DFT results

Task: estimate the DFT-r2SCAN result for a Zn atom (bonded to 4 O at 1.87 to 2.19 Å) (the lower in coupling of 2 such) in amorphous form of InGaZnO<sub>4</sub> (undefected host, quenched structure no. 2) (remark: such values missed their lab check; a learned potential made the glass).
Answer: quadrupole coupling C_Q of ⁶⁷Zn -31.4 MHz and field-gradient asymmetry η 0.37